Q: What does transition-state theory on optB88-vdW//r²SCAN+rVV10 give for the reaction Ru(dmbd)(CO)3 → Ru(dmbd)(CO)2* + CO* (Ru(dmbd)(CO)3 = tricarbonyl(2,3-dimethylbutadiene)ruthenium) at a full inhibitor layer of acetylacetone (enol) (bound by Hacac → C5H7O2* + ½ H2; 3.4 per nm²) on bare TiN(100) (1.78 nm² cell, gas at 10 Pa) (remark: not checked against measurements; from a constrained structure, not a true saddle; with estimated vibrations)?
A: The log10 of the reactive sticking probability at 250 °C is -37.9.

Q: What does transition-state theory with Eckart tunneling on ωB97M-V//ωB97X-D3(BJ) give for the gas-phase reaction Si(CH3)3(OCH3) + Si(CH3)(OSiH3)3 → Si(CH3)4 + Si(OCH3)(OSiH3)3 (second reactant: a molecular model of a methyl; surface modeled: a low-k organosilicate) (remark: not checked against measurements)?
A: The log10 P_rxn (per collision, T = 100 °C, high-pressure limit) is -40.6, the log10 P_rxn (per collision, T = 200 °C, high-pressure limit) is -33.9, the log10 P_rxn (per collision, T = 300 °C, high-pressure limit) is -29.5 and the log10 P_rxn (per collision, T = 400 °C, high-pressure limit) is -26.3.